Simulation summary

zhangpeishanite (BaFCl), neutral missing fluorine atom, 24-atom cell, from the pure elements by DFT (PBE) -> formation energy 6.2 eV
Hf₂CN (R3̄m), neutral nitrogen on the carbon site, 28-atom cell, from the pure elements by PET-OMat-S (machine-learned potential) -> formation energy -1.4 eV
ordered Mg₀.₂₅Zn₀.₇₅O (Pm), neutral missing oxygen atom (site 1 of 4), 32-atom cell, from the pure elements by DFT (PBEsol) -> formation energy 3.9 eV
Ti₂HfCN₂ (P3m1), neutral missing carbon atom, 24-atom cell, from the pure elements by DFT (r2SCAN) -> formation energy 1.8 eV
Ti₄CN₃ (Pm3̄m), neutral missing titanium atom (next to 6 N), 32-atom cell, from the pure elements by DFT (PBEsol) -> formation energy 4.2 eV
Pt2Mo-type VNi2 (Immm), neutral Ni vacancy, 27-atom cell, Ni-rich by DFT (PBEsol) -> formation energy 2.3 eV
2H delafossite CuGaO₂, neutral missing gallium atom, under -1% of biaxial strain in the (0001) plane, 32-atom cell, from the pure elements by rSCAN (remark: doubtful: it includes the strain energy of another functional's geometry) -> formation energy 7.9 eV
Si₇C (P4̄3m), neutral missing carbon atom, 32-atom cell, Si-rich by DFT (PBE) -> formation energy 3.3 eV
ordered Cd₀.₅Zn₀.₅S (P4̄m2), neutral cadmium on the sulfur site, 32-atom cell, from the pure elements by DFT (PBE) -> formation energy 3.9 eV
ScGaS3, neutral Sc-on-Ga antisite in a sheet, 35-atom cell, from the pure elements by MACE-MPA-0 (machine-learned potential) -> formation energy -2.2 eV
TaNbO₅ (tantalum niobium oxide) (Pm), neutral missing oxygen atom (next to 2 Nb), 28-atom cell, from the pure elements by DFT (LDA) -> formation energy 5.4 eV
BiSbSeTe2, neutral Bi-on-Se antisite in a sheet, 20-atom cell, from the pure elements by DFT (r2SCAN) (remark: doubtful: it includes the strain energy of another functional's geometry) -> formation energy 2.0 eV
LaScSi2O7 (C2), neutral Si vacancy, 33-atom cell, from the pure elements by DFT (PBE) -> formation energy 12.0 eV
wurtzite GaAs, neutral gallium self-interstitial, 36-atom cell, As-rich by PET-OMat-S+D3(BJ) (machine-learned potential) -> formation energy 2.4 eV
ScVSi₂S₂ (P4mm), neutral missing vanadium atom, 24-atom cell, from the pure elements by DFT (PBE) -> formation energy 2.0 eV
ordered W₀.₅Mo₀.₅Se₁.₅Te₀.₅ (P3m1), neutral missing tungsten atom, 24-atom cell, from the pure elements by LAK (remark: doubtful: it includes the strain energy of another functional's geometry) -> formation energy 4.6 eV
IrSi₂ (iridium silicide) (Fm3̄m), neutral interstitial nitrogen atom, 48-atom cell, Si-rich by PET-OMat-S (machine-learned potential) -> formation energy 1.5 eV
ordered Sn₀.₂Si₀.₁Ge₀.₇ (Cm), neutral missing tin atom (next to 4 Ge), 30-atom cell, from the pure elements by DFT (LDA) (remark: doubtful: it includes the strain energy of another functional's geometry) -> formation energy 3.0 eV
TiSn2SSe5 (P3m1), neutral Ti vacancy, 36-atom cell, from the pure elements by PBE+D3(BJ) -> formation energy 5.1 eV
CuAu-ordered Ga2SbAs (P-4m2), neutral Ga-on-Sb antisite, 32-atom cell, from the pure elements by DFT (r2SCAN) -> formation energy 1.4 eV
W₃Ge₂Si₄ (Fmm2), neutral missing silicon atom (next to 4 Ge, 1 Si and 5 W), 27-atom cell, from the pure elements by MACE-MPA-0 (machine-learned potential) -> formation energy 1.4 eV
alpha-SnO, neutral missing tin atom, 32-atom cell, Sn-rich by DFT (LDA) (remark: doubtful: it includes the strain energy of another functional's geometry) -> formation energy 2.6 eV
ordered Ga₀.₂₅Al₀.₇₅P₀.₇₅As₀.₂₅ (Pmm2), neutral missing gallium atom, 32-atom cell, from the pure elements by DFT (PBE) -> formation energy 4.5 eV
TiNi3-type ThPd₃, neutral interstitial hydrogen atom, 32-atom cell, Pd-rich by optB86b-vdW (remark: doubtful: it includes the strain energy of another functional's geometry) -> formation energy 0.3 eV